{"formula": "GaN(0001), with OH on three in four of the top Ga atoms and H2O on the rest, after replacing 1.0 OH per nm² by Br", "case": "1.05 nm² cell", "xc": "r²SCAN+rVV10", "remark": "the polar slab has an unscreened field; the starting surface has a lower form", "number of broken back bonds in the cell": 0.0}
{"formula": "amorphous InGaZnO_x (In/Ga/Zn molar ratio 4/2/3)", "case": "O atom (bonded to 2 In and 1 Ga; 2.24 Å from the defect) at interstitial H (charge -1; as H on metal; nearest metals In at 1.8 Å, In at 2.0 Å, Ga at 2.1 Å, In at 2.6 Å and In at 3.5 Å)", "xc": "HSE06 on r²SCAN geometries", "remark": "such values missed their lab check; a learned potential made the glass; usually not the lowest form at this charge", "quadrupole coupling C_Q of ¹⁷O [MHz]": 6.07}